DFT results

| Crystal | Space group | Method | Result |
|---|---|---|---|
| La4Bi2Te | I-42d, no. 122 | r2SCAN+rVV10 | formation energy -1.3 eV/atom |
| Cu2ZnBr4 | P-42m, no. 111 | HSE06 | magnetic moment 0.0 Bohr magnetons per atom |
| Ba2LuBiO6 | R-3, no. 148 | r2SCANh | formation energy -2.7 eV/atom |
| Cr5Si | Cmmm, no. 65 | r2SCAN | computed energy gap 0.0 eV |